HSEsol run on tetragonal ordered PbZr0.5Ti0.5O3 (P4/mbm) (remark: doubtful: it includes the strain energy of another functional's geometry) finished: relative energy E_rel (reference: I4/m ordering) = 8.588 meV atom⁻¹
DFT-PBEsol run on tetragonal ordered SrZr0.5Ti0.5O3 (P4/mcc) finished: relative energy E_rel (reference: I4/m ordering) = 13.83 meV atom⁻¹
PBEsol+U run on tetragonal ordered SrHf0.5Ti0.5O3 (P4/mbm) (remark: doubtful: it includes the strain energy of another functional's geometry) finished: relative energy E_rel (reference: I4/m ordering) = 2.125 meV atom⁻¹